Relaxed structures from a DFT study of the aqueous cleavage of the Hf-O bond of Hf(OH)3-OHf(OH)3 (a cluster model of HfO2) by HF2⁻ with NH4⁺; 3 further explicit waters, its parts already together

They can include metastable forms and fragments. Learned potentials proposed many of the starting structures.

An intermediate (2 F, 17 H, 2 Hf, 1 N and 10 O atoms, singlet), relaxed in B3LYP-D4 in a continuum of water:
32
pbc="F F F"
O 0.462 2.112 1.76
Hf -1.049 0.985 0.392
O -2.051 0.572 2.124
O -0.809 2.702 -0.692
O 0.441 -0.227 -0.008
Hf 2.248 0.037 -0.961
O 1.075 1.56 -2.334
O 2.548 1.677 0.308
O 3.222 -1.389 0.091
F 3.847 0.624 -2.068
F 1.668 -1.21 -2.489
N -2.343 -2.187 2.214
O -2.346 0.103 -0.906
O -0.267 -2.796 0.426
O -0.829 -0.259 -3.258
H 0.595 1.716 2.636
H -1.907 1.015 2.973
H -0.576 3.548 -0.283
H 0.507 2.156 -1.779
H 1.356 2.025 1.268
H 4.13 -1.671 -0.088
H 3.223 2.353 0.161
H -1.572 -2.513 1.579
H -2.223 -2.595 3.147
H 0.406 1.041 -2.843
H -2.297 -1.135 2.27
H 0.498 -3.244 0.817
H -3.255 0.387 -1.081
H 0.042 -1.866 0.246
H -3.251 -2.477 1.837
H -1.394 -0.186 -2.452
H -0.1 -0.858 -3.006

An intermediate (2 F, 17 H, 2 Hf, 1 N and 10 O atoms, singlet), relaxed in B3LYP-D4 in a continuum of water:
32
pbc="F F F"
O -2.277 -2.723 -0.973
Hf -0.841 -1.308 -0.64
O 0.532 -2.427 0.436
O -1.924 -0.948 1.364
O 0.033 0.43 -0.219
Hf 0.98 1.394 1.236
O 1.942 -0.66 1.759
O -0.478 0.782 2.611
O 0.109 3.183 0.723
F 2.657 1.559 0.031
F 2.131 2.113 2.78
N 2.694 -0.404 -1.951
O -2.429 0.151 -1.425
O 0.168 -1.447 -2.432
O -2.295 2.639 -0.445
H -3.233 -2.825 -0.909
H 0.262 -3.201 0.949
H -2.14 -1.722 1.904
H 2.884 -0.772 1.56
H 1.454 -1.408 1.28
H 0.148 3.964 1.293
H -3.362 -0.112 -1.44
H 1.735 -0.795 -2.171
H 3.287 -1.156 -1.585
H -2.455 3.322 -1.114
H 3.124 -0.036 -2.806
H 0.136 -2.249 -2.971
H -0.276 0.642 3.546
H -1.395 -0.303 1.952
H 2.634 0.354 -1.238
H -1.419 2.874 -0.033
H -2.387 1.089 -1.074

An intermediate (2 F, 17 H, 2 Hf, 1 N and 10 O atoms, singlet), relaxed in B3LYP-D4 in a continuum of water:
32
pbc="F F F"
O -1.656 -2.781 -2.103
Hf -0.451 -1.256 -1.549
O 0.881 -2.733 -0.474
O -1.62 -1.41 0.417
O 0.787 0.092 -0.397
Hf 1.433 0.357 1.651
O 1.537 -1.757 1.777
O -0.65 0.329 2.053
O 1.444 2.421 1.29
F 3.417 0.327 1.22
F 1.801 0.595 3.618
N -1.793 2.043 0.164
O -1.591 0.369 -2.046
O 0.708 -1.288 -3.192
O 1.289 2.641 -1.371
H -2.327 -3.219 -1.563
H 0.523 -3.628 -0.368
H -1.681 -2.291 0.817
H 2.353 -2.163 2.101
H 1.175 -2.406 0.465
H 2.161 2.97 1.636
H -2.418 0.271 -2.54
H -1.211 2.878 0.045
H -2.756 2.332 0.362
H 0.929 0.923 -0.911
H -1.763 1.461 -0.714
H 1.36 -1.961 -3.431
H -0.993 0.351 2.957
H -1.293 -0.778 1.144
H -1.415 1.468 0.958
H 1.334 2.726 -0.377
H 0.488 3.116 -1.636

An intermediate (2 F, 17 H, 2 Hf, 1 N and 10 O atoms, singlet), relaxed in B3LYP-D4 in a continuum of water:
32
pbc="F F F"
O 2.688 0.869 0.986
Hf 1.232 0.996 -0.759
O 0.387 2.801 -0.258
O 2.834 1.677 -1.819
O 0.1 0.059 0.591
Hf -1.086 -1.508 0.706
O -2.656 -0.303 1.347
O -0.004 -1.853 2.591
O 0.208 -2.724 -0.404
F -2.213 -3.156 1.192
F 2.208 -0.842 2.762
N -2.321 2.232 0.275
O 2.064 -1.118 -1.201
O -1.869 -1.032 -1.37
O -0.099 0.606 -2.314
H 3.644 0.909 0.835
H 0.564 3.61 -0.757
H 3.791 1.576 -1.874
H -3.573 -0.604 1.412
H -0.015 -2.715 3.034
H -0.073 -3.444 -0.984
H 0.957 -1.432 2.685
H -2.733 2.941 0.889
H -2.443 1.273 0.707
H -2.815 2.256 -0.623
H -1.307 2.457 0.109
H 1.373 -1.828 -0.962
H 2.347 -1.29 -2.111
H -1.207 -0.397 -1.828
H -2.724 -0.575 -1.372
H 2.511 0.172 1.712
H 0.23 0.387 -3.197

An intermediate (2 F, 17 H, 2 Hf, 1 N and 10 O atoms, singlet), relaxed in B3LYP-D4 in a continuum of water:
32
pbc="F F F"
O -1.2 1.115 -2.251
Hf 0.801 0.867 -1.847
O 1.477 2.758 -2.14
O 1.334 0.272 -3.737
O 0.531 0.969 0.167
Hf -0.134 0.039 1.746
O 1.603 -1.438 1.846
O -1.776 1.246 2.022
O -0.933 -1.226 3.592
F 2.627 -2.139 -0.335
F 0.936 0.859 3.257
N -3.145 1.389 -0.364
O 2.946 0.2 -1.254
O 0.395 -1.407 -1.525
O -1.079 -1.465 0.678
H -1.531 1.036 -3.157
H 1.517 3.413 -1.43
H 1.555 -0.601 -4.085
H 2.325 -1.204 2.448
H -2.338 1.16 2.805
H -1.231 -2.135 3.423
H 3.574 0.192 -1.993
H -2.411 1.287 -1.124
H -3.822 0.624 -0.438
H -1.278 -2.342 1.031
H -2.677 1.356 0.583
H 2.034 -1.751 0.977
H 2.947 -0.735 -0.871
H 1.222 -1.836 -1.181
H -3.64 2.278 -0.477
H -0.383 -1.272 4.391
H -0.245 -1.509 -0.757

The products' complex (2 F, 17 H, 2 Hf, 1 N and 10 O atoms, singlet), relaxed in B3LYP-D4 in a continuum of water:
32
pbc="F F F"
O 0.499 -4.07 0.274
Hf 0.981 -2.136 0.565
O -0.629 -1.616 1.81
O 2.205 -1.785 -1.096
O 1.446 0.062 1.098
Hf -1.886 2.166 0.323
O -2.154 3.514 -1.167
O 2.421 -2.587 1.895
O 0.165 1.939 -0.169
F -1.442 3.51 1.774
F -3.836 2.209 0.863
N 1.557 0.637 -2.231
O -0.509 -1.476 -0.998
O -2.206 0.38 -0.719
O -1.562 0.751 2.093
H -0.158 -4.411 -0.348
H -1.376 -2.231 1.829
H 3.154 -1.945 -0.988
H -2.902 4.123 -1.239
H -1.203 -0.719 -0.889
H 0.712 2.733 -0.073
H 2.956 -2.001 2.445
H 0.998 0.479 -3.075
H 0.98 1.151 -1.518
H 0.92 0.803 0.644
H 1.864 -0.295 -1.827
H -3.082 -0.031 -0.711
H -0.31 -1.566 -1.94
H -1.173 1.118 2.901
H 2.376 1.2 -2.48
H 2.379 0.289 0.971
H -1.184 -0.198 1.98

The products' complex (2 F, 17 H, 2 Hf, 1 N and 10 O atoms, singlet), relaxed in B3LYP-D4 in a continuum of water:
32
pbc="F F F"
O 0.395 -1.658 -0.703
Hf 2.32 -0.507 -0.461
O 3.29 -1.809 -1.654
O 4.001 0.525 -0.059
O 1.423 0.65 -1.968
Hf -2.579 1.173 -0.57
O -1.32 0.912 1.114
O -0.765 1.952 -1.724
O -1.881 -0.688 -1.226
F -3.635 1.392 -2.284
F -2.755 3.16 -0.208
N -0.307 -1.383 2.38
O 1.243 1.142 0.74
O 2.225 -1.597 1.325
O -4.203 0.593 0.495
H -0.535 -1.263 -0.917
H 2.9 -2.569 -2.107
H 4.107 1.361 0.414
H 0.115 1.428 -1.819
H -0.53 2.886 -1.617
H 0.262 -2.495 -0.236
H 1.596 1.242 1.637
H 0.69 -1.484 2.032
H -0.835 -2.235 2.166
H -0.313 -1.24 3.395
H -0.759 -0.562 1.905
H -1.519 1.466 1.884
H 0.234 1.088 0.85
H 2.943 -1.464 1.961
H 1.449 0.282 -2.863
H -2.136 -1.015 -2.101
H -5.122 0.717 0.221

The reactants' complex (2 F, 17 H, 2 Hf, 1 N and 10 O atoms, singlet), relaxed in B3LYP-D4 in a continuum of water:
32
pbc="F F F"
O 0.025 0.399 -2.979
Hf 0.911 -1.53 -2.153
O 2.052 -0.112 -1.179
O 0.3 -2.222 -3.957
O -0.441 -1.941 -0.786
Hf -1.012 -1.47 1.064
O -1.307 -0.168 2.933
O 0.922 -0.316 1.205
O -1.866 0.461 0.235
F -0.627 2.074 -1.233
F 0.436 1.645 2.801
N 0.745 3.274 0.717
O 2.287 -3.005 -1.938
O -2.903 -2.151 1.167
O -0.264 -2.986 2.154
H -0.231 1.115 -2.304
H 2.194 0.789 -1.499
H 0.047 -1.722 -4.744
H -0.662 0.615 2.99
H 0.903 0.495 1.784
H -2.44 0.986 0.812
H -0.709 0.319 -3.607
H 1.745 3.332 0.498
H 0.39 4.222 0.877
H 0.672 -3.184 2.292
H 0.231 2.832 -0.091
H -1.266 -0.634 3.783
H 1.404 -0.117 0.349
H 2.911 -3.044 -1.199
H 0.609 2.685 1.585
H -1.362 1.116 -0.355
H -3.694 -1.757 0.777

The reactants' complex (2 F, 17 H, 2 Hf, 1 N and 10 O atoms, singlet), relaxed in B3LYP-D4 in a continuum of water:
32
pbc="F F F"
O -0.528 2.067 2.025
Hf -1.561 0.629 0.993
O -2.8 1.835 -0.026
O 0.081 -0.133 -3.16
O 0.031 0.807 -0.547
Hf 1.342 -0.62 -1.392
O 2.204 -0.557 0.504
O -2.335 -1.042 -0.296
O 2.976 -0.466 -2.51
F -0.97 -3.091 0.447
F -2.263 -0.589 -2.777
N 2.183 1.953 1.637
O -2.8 0.088 2.487
O 0.852 -2.524 -1.368
O -0.187 -1.029 1.709
H -0.801 2.327 2.916
H -3.376 1.594 -0.763
H 0.353 -0.521 -4.006
H 2.932 -1.159 0.717
H -0.954 -0.324 -3.035
H 3.385 0.347 -2.839
H -1.896 -1.923 -0.109
H 2.503 2.667 0.976
H 2.31 0.995 1.217
H 1.152 2.082 1.836
H 2.724 2.035 2.503
H -2.582 -0.487 3.232
H -0.146 1.574 -1.115
H 0.171 -2.836 -0.712
H -2.316 -0.886 -1.298
H -0.444 -1.922 1.309
H 0.761 -0.891 1.445
